* CdSnO2 in P4mm: PBE+D3(BJ) V/N 17.0 A^3/atom